DFT results

With PBE+D3(BJ), we obtain for InGaNSb (P3m1) an average volume per atom of 22.0 Å^3/atom. With HSE06@PBE, we obtain for ordered BaHf₀.₅Zr₀.₅O₃ (P4/mmm) (fixed Sr₂HfZrO₆ cell) a calculated energy gap of 5.26 eV.